Simulation summary

Formula, Symmetry, System, Method, Largest shift of a host atom [Å]
GaBa₂AsO, P1̄, "neutral As vacancy (V_As), 30-atom host supercell", r2SCAN meta-GGA, 0.138